Calculated properties

PET-OMat-S (machine-learned potential) gives Ti3NbCu2 (P4/mmm) (+1.2% biaxial strain in the (100) plane) a volume of 15.6 Å³ per atom. r2SCAN meta-GGA predicts that BaTi2HfO6 (P4/mmm) has an energy of formation of -3.01 eV per atom. r2SCAN meta-GGA gives LaPtIn4Ga2 (P4/mmm) (-1.5% (001) biaxial strain) a volume of 22.5 Å³ per atom. r2SCAN+SOC predicts that CeGa (Pm-3m) has a net moment of 0.43 μB per atom. DFT-LDA predicts that Au2AgCu2In2 (C2/m) (remark: doubtful: it includes the strain energy of another functional's geometry) has an energy of formation of -0.02 eV per atom. r2SCAN+D3(BJ) gives TaSn3S2Se6 (P3m1) a theoretical band gap of 0.00 eV. HISS gives ScMnCl5 (C2/c) (remark: doubtful) a mean electron mass of 2.03 electron masses. HSEsol gives Ni3Sb2 (Ibam) (lattice parameters set to Pd3Sb2 values) a theoretical band gap of 0.00 eV. HSE06 hybrid DFT predicts that Ta7Mo (R-3m) has a density of states within about 0.2 eV of the Fermi level of 0.842 states/eV per atom. HSE06 hybrid DFT predicts that CmPt2 (Fd-3m) (P = 12 GPa) has a net moment of 2.36 μB per atom. HSE06 hybrid DFT gives AuCu2AsSe4 (P-42m) a theoretical band gap of 0.00 eV. PET-OMAD-S (machine-learned potential) gives In3Ga2AsSb4 (R3m) a shear modulus (Hill average) of 22.29 GPa, a Young's modulus (Hill average) of 57.36 GPa, an elastic constant C11 of 77.94 GPa, an elastic constant C12 of 28.27 GPa, an elastic constant C13 of 25.96 GPa and an elastic constant C33 of 87.87 GPa. DFT (PBEsol) predicts that Ba6MgAu (I4/mmm) has a density of states within about 0.2 eV of the Fermi level of 1.226 states/eV per atom, a shear modulus (Hill average) of 8.69 GPa, a Young's modulus (Hill average) of 21.50 GPa, an elastic constant C11 of 24.28 GPa, an elastic constant C12 of 11.24 GPa and an elastic constant C13 of 7.70 GPa. SevenNet-0 (machine-learned potential) gives Mg2Zr2Sc (I4/mmm) (remark: doubtful: it relaxed to a cell whose proportions differ from the given one's by over 8%) a lowest optical phonon at the zone centre (negative if imaginary) of 55.42 cm⁻¹. vdW-DF3-opt2 predicts that InAl4As4Sb (R3m) (remark: doubtful: it includes the strain energy of another functional's geometry) has an energy of formation of -0.37 eV per atom. r2SCAN+D3(BJ)-ATM gives ordered Hf0.25Ti0.75O2 (Immm) (under uniaxial strain of +1.6% in the [100] direction) a hole mass (harmonic mean over directions) of 1.996 m_e, an energy relative to the unstrained cell of 3.395 meV/atom and a uniaxial stress, positive in tension of 6.194 GPa. SCAN gives SrNiPdSi (P-6m2) a density of states within about 0.2 eV of the Fermi level of 0.513 states/eV per atom. r2SCAN meta-GGA gives ZrVN2 (P3m1) (+2% (0001) biaxial strain) a theoretical band gap of 0.00 eV. PBEsol+DMFT predicts that zinc blende TiC has a largest lasting moment of a d shell in the paramagnet of 0.040 μB and a largest instantaneous moment of a d shell of 1.472 μB. PET-OMat-S (machine-learned potential) gives Ti5Al2C2N (R-3m) an elastic constant C44 of 115.8 GPa, a Poisson's ratio (Hill average) of 0.197, a longitudinal speed of sound in a polycrystal of 8.451 km/s, a transverse speed of sound in a polycrystal of 5.191 km/s and an elastic Debye temperature of 725.4 K. HSE06 hybrid DFT predicts that La3Zn4Si2 (P-62m) (on the lattice of Sc3Zn4Si2) has a bulk modulus of 179 GPa. SCAN gives SnMoSe4 (Cm) (P = 8 GPa) a theoretical band gap of 0.00 eV. SG4 gives Ga3Al3As2Sb4 (P3m1) an elastic constant C44 of 23.64 GPa, a Poisson's ratio (Hill average) of 0.284, a Vickers hardness (empirical estimate) of 4.351 GPa, a longitudinal speed of sound in a polycrystal of 4.470 km/s, a transverse speed of sound in a polycrystal of 2.453 km/s and an elastic Debye temperature of 272.1 K. HSE06+D3 gives Ne (P63/mmc) (remark: doubtful: two programs disagree under rVV10) a density of 1.878 g/cm³, a mean distance to the nearest neighbour of 2.928 Å, a lattice constant a of 2.928 Å, a lattice constant c of 4.807 Å and a mean distance from the Ne site to its 12 nearest neighbours of 2.933 Å. When Ne (solid, Fm-3m) is measured, the density is 1.51 g/cm³ (solid). SCAN predicts that MgIrRhAl (F-43m) has an energy of formation of -0.95 eV per atom. DFT (PBEsol) predicts that Fe3CoMnNi (P4mm) (-0.8% (001) biaxial strain) has a volume of 11.0 Å³ per atom. HSEsol gives AlMo (C2/m) a density of states within about 0.2 eV of the Fermi level of 0.429 states/eV per atom. PET-OMat-S (machine-learned potential) gives PtNi3Cu2 (P-3m1) a lowest optical phonon at the zone centre (negative if imaginary) of 85.39 cm⁻¹. MACE-MPA-0 (machine-learned potential) gives HgZn2S2Se (P3m1) a lowest optical phonon at the zone centre (negative if imaginary) of 32.75 cm⁻¹. r2SCAN+rVV10 predicts that D022 VPt3 (I4/mmm) has a theoretical band gap of 0.00 eV. PET-OMat-S (machine-learned potential) gives Ru3Pt5 (Cmmm) an energy of formation of 0.05 eV per atom. HSEsol predicts that NbSn2Se2S4 (C2/m) has a theoretical band gap of 0.00 eV.